Computed values

With DFT (r2SCAN), we obtain for Ag1 Pd6 Zn1 in P4/mmm a reflectivity at 450 nm of 62 %, a reflectivity at 550 nm of 63 %, a reflectivity at 633 nm of 65 % and a reflectivity at 650 nm of 65 %.
With r2SCAN+rVV10, we obtain for Ac4 B4 Br5 in C2/m a reflectivity at 450 nm of 25 %, a reflectivity at 550 nm of 25 %, a reflectivity at 633 nm of 22 % and a reflectivity at 650 nm of 22 %.